compound & symmetry & system & functional & remark & result \\
\hline
wurtzite AlN & P63mc & As on Al's site, charge -3, spin 1/2, about C1 symmetry, nucleus: N with 4 Al at 1.81 to 2.04 Å, 2.42 Å from the atom with the most spin & DFT-HSE06 & this charge is never the stable one & ¹⁴N isotropic hyperfine coupling constant 5.58 MHz; ¹⁴N dipolar HFCC A$_{dip}$ (A∥ = A$_{iso}$ + 2A_dip) 2.16 MHz; quadrupolar coupling constant C$_{Q}$ for nitrogen-14 0.35 MHz; electric field gradient asymmetry parameter 0.42; Voronoi spin population of the atom 0.040 electrons; integrated s spin density inside the atomic PAW sphere 0.002 electrons \\
β-Si3N4 & P63/m & C on Si's site next to C on Si's site, charge +1, spin 1/2, about Cs symmetry, nucleus: N with 1 C at 1.46 Å and 1 Si at 1.79 Å, with the most spin & DFT-HSE06 & - & ¹⁴N isotropic hyperfine coupling constant 34.4 MHz; ¹⁴N dipolar HFCC A$_{dip}$ (A∥ = A$_{iso}$ + 2A_dip) 39.9 MHz; quadrupolar coupling constant C$_{Q}$ for nitrogen-14 -5.51 MHz; electric field gradient asymmetry parameter 0.43; Voronoi spin population of the atom 0.804 electrons; integrated s spin density inside the atomic PAW sphere 0.023 electrons \\
gallium nitride (GaN) & - & nearest-neighbor Si$_{Ga}$–V$_{Ga}$ pair, charge +1, spin 3/2, about C1 symmetry, nucleus: N with 3 Ga at 1.93 to 1.94 Å, with the most spin & DFT-HSE06 & a state with opposed spins is lower; the ground state is unsure & ¹⁴N isotropic hyperfine coupling constant 11.5 MHz; ¹⁴N dipolar HFCC A$_{dip}$ (A∥ = A$_{iso}$ + 2A_dip) 13.0 MHz; quadrupolar coupling constant C$_{Q}$ for nitrogen-14 4.45 MHz; electric field gradient asymmetry parameter 0.03; Voronoi spin population of the atom 0.874 electrons; integrated s spin density inside the atomic PAW sphere 0.023 electrons \\
Si2N2O & Cmc21 & Fe on Si's site, charge -1, spin 5/2, about C1 symmetry, nucleus: N with 2 Si at 1.67 to 1.68 Å and 1 Fe at 1.89 Å, 1.89 Å from the atom with the most spin & DFT-HSE06 & - & ¹⁴N isotropic hyperfine coupling constant 4.25 MHz; ¹⁴N dipolar HFCC A$_{dip}$ (A∥ = A$_{iso}$ + 2A_dip) -0.82 MHz; Voronoi spin population of the atom 0.167 electrons; integrated s spin density inside the atomic PAW sphere 0.008 electrons; p-projected spin magnetization within the atom's PAW sphere 0.096 electrons \\